{"formula": "monoclinic hafnium(IV) oxide", "sg": "P2_1/c, monoclinic", "case": "pair made of a C dopant on an O site and a La dopant on a Hf site, charge -2, spin 1/2, on the O site with 4 Hf at a mean 2.20 Å, about C1 symmetry, nucleus: O with 4 Hf at 2.09 to 2.34 Å, 2.65 Å from the atom with the most spin", "xc": "r²SCAN on HSE06 geometries", "remark": "the sign means little, as η is near 1", "eQV_zz/h at the ¹⁷O nucleus [MHz]": -0.89}
{"formula": "quartz (silicon(IV) oxide)", "sg": "P3_221, trigonal", "case": "Ir interstitial defect, charge +2, spin 1/2, about C1 symmetry, nucleus: O with 2 Si at 1.61 to 1.62 Å, 3.5 Å from the atom with the most spin", "xc": "r²SCAN on HSE06 geometries", "eQV_zz/h at the ¹⁷O nucleus [MHz]": -5.13, "site spin magnetisation (Voronoi-cell integration) [electrons]": 0.010}
{"formula": "HfSiO4 (hafnium(IV) silicate)", "sg": "I4_1/amd, tetragonal", "case": "Fe dopant on a Hf site, charge +1, spin 7/2, about C1 symmetry, nucleus: O with 1 Si at 1.69 Å and 1 Fe at 2.12 Å, 2.12 Å from the atom with the most spin", "xc": "r²SCAN on HSE06 geometries", "eQV_zz/h at the ¹⁷O nucleus [MHz]": -8.25, "site spin magnetisation (Voronoi-cell integration) [electrons]": 0.688}
{"formula": "θ-aluminum(III) oxide", "sg": "C2/m, monoclinic", "case": "pair made of a Si dopant on an Al site and a vacancy on the O sublattice, charge 0, spin 1/2, on the Al site with 4 O at a mean 1.77 Å and the O site with 3 Al at a mean 1.79 Å, about C1 symmetry, nucleus: O with 1 Si at 1.70 Å and 2 Al at 1.88 to 1.94 Å, 4.27 Å from the atom with the most spin", "xc": "PBEsol on HSE06 geometries", "remark": "the sign means little, as η is near 1", "eQV_zz/h at the ¹⁷O nucleus [MHz]": -3.08}
{"formula": "monoclinic zirconium(IV) oxide", "case": "pair made of a Nb dopant on a Zr site and an Y dopant on a Zr site, charge -1, spin 1/2, about C1 symmetry, nucleus: O with 3 Zr at 2.12 to 2.29 Å and 1 Nb at 2.20 Å, 2.2 Å from the atom with the most spin", "xc": "PBEsol on HSE06 geometries", "remark": "the sign means little, as η is near 1", "eQV_zz/h at the ¹⁷O nucleus [MHz]": -1.21}
{"formula": "rutile GeO2", "sg": "P42/mnm", "case": "Fe on Ge's site, charge -1, spin 5/2, about D2h symmetry, nucleus: O with 2 Ge at 1.83 Å and 1 Fe at 1.99 Å, 1.99 Å from the atom with the most spin, mean of 2 alike", "xc": "r²SCAN on HSE06 geometries", "eQV_zz/h at the ¹⁷O nucleus [MHz]": 6.67, "site spin magnetisation (Voronoi-cell integration) [electrons]": 0.092}
{"formula": "β-gallium sesquioxide", "case": "pair made of a Ge dopant on a Ga site and a Zn dopant on a Ga site, charge +1, spin 1/2, on the Ga site with 4 O at a mean 1.84 Å and the Ga site with 4 O at a mean 1.84 Å, about C1 symmetry, nucleus: O with 3 Ga at 1.87 to 2.02 Å, 2.41 Å from the atom with the most spin", "xc": "r²SCAN on HSE06 geometries", "eQV_zz/h at the ¹⁷O nucleus [MHz]": 1.12, "site spin magnetisation (Voronoi-cell integration) [electrons]": 0.246}
{"formula": "C-type yttrium sesquioxide", "case": "pair made of a Zr dopant on an Y site and a vacancy on the Y sublattice, charge -1, spin 1/2, on the Y site with 6 O at a mean 2.28 Å and the Y site with 6 O at a mean 2.28 Å, about C1 symmetry, nucleus: O with 3 Y at 2.28 to 2.40 Å, with the most spin", "xc": "r²SCAN on HSE06 geometries", "remark": "this charge is never the stable one", "eQV_zz/h at the ¹⁷O nucleus [MHz]": -14.2, "site spin magnetisation (Voronoi-cell integration) [electrons]": 0.788}
{"formula": "MgO", "sg": "Fm-3m", "case": "Na on Mg's site next to a vacancy of Mg, charge -1, spin 1, about C2v symmetry, nucleus: O with 4 Mg at 2.02 to 2.17 Å and 1 Na at 2.25 Å, with the most spin, mean of 2 alike", "xc": "r²SCAN on HSE06 geometries", "eQV_zz/h at the ¹⁷O nucleus [MHz]": -12.7, "site spin magnetisation (Voronoi-cell integration) [electrons]": 0.668}
{"formula": "rutile (titanium(IV) oxide)", "case": "Pt dopant on a Ti site, charge +1, spin 1/2, about C1 symmetry, nucleus: O with 1 Pt at 1.97 Å and 2 Ti at 1.97 to 1.99 Å, 3.87 Å from the atom with the most spin", "xc": "r²SCAN on HSE06 geometries", "eQV_zz/h at the ¹⁷O nucleus [MHz]": -5.17, "site spin magnetisation (Voronoi-cell integration) [electrons]": 0.103}
{"formula": "HfZrO4", "sg": "Pc", "case": "Si on Hf's site next to interstitial O, polar orthorhombic phase, Hf and Zr in alternate (001) planes, charge -1, spin 1/2, about C1 symmetry, nucleus: O with 1 Si at 1.75 Å, 1 O at 1.98 Å and 2 Zr at 2.14 to 2.29 Å, part of the defect and with the most spin", "xc": "r²SCAN on HSE06 geometries", "remark": "this charge is never the stable one; the sign means little, as η is near 1", "eQV_zz/h at the ¹⁷O nucleus [MHz]": -5.28}
{"formula": "zircon-type ZrSiO4", "case": "pair made of a F dopant on an O site and a vacancy on the Zr sublattice, charge 0, spin 1/2, about C1 symmetry, nucleus: O with 1 Si at 1.63 Å and 2 Zr at 2.13 to 2.29 Å, 2.84 Å from the atom with the most spin", "xc": "PBEsol on HSE06 geometries", "remark": "this charge is never the stable one; the sign means little, as η is near 1", "eQV_zz/h at the ¹⁷O nucleus [MHz]": 2.49}
{"formula": "hexagonal lanthanum sesquioxide", "sg": "P-3m1, trigonal", "case": "pair made of a Hf dopant on a La site and a H interstitial defect, charge -1, spin 1/2, about Cs symmetry, nucleus: O with 4 La at 2.32 to 2.41 Å, 2.41 Å from the atom with the most spin, mean of 2 alike", "xc": "r²SCAN on HSE06 geometries", "remark": "a lower, rearranged state exists; the cell is far too small for this state", "eQV_zz/h at the ¹⁷O nucleus [MHz]": 0.91, "site spin magnetisation (Voronoi-cell integration) [electrons]": 0.075}
{"formula": "cubic diindium trioxide", "case": "pair made of a C dopant on an O site and a Ga dopant on an In site, charge +3, spin 1/2, on the In site with 6 O at a mean 2.19 Å, about C1 symmetry, nucleus: O with 4 In at 2.13 to 2.34 Å, 2.13 Å from the atom with the most spin", "xc": "r²SCAN on HSE06 geometries", "remark": "probably depends on the cell's size", "eQV_zz/h at the ¹⁷O nucleus [MHz]": 3.16, "site spin magnetisation (Voronoi-cell integration) [electrons]": 0.033}